First-principles data

DFT (PBEsol) predicts that LaYAl2O6 (space group R32) (remark: doubtful: the cell and its end members may not have kept one structure) has a ΔE_mix vs. R-3c YAlO3 and R-3c LaAlO3 of 15.75 meV/atom.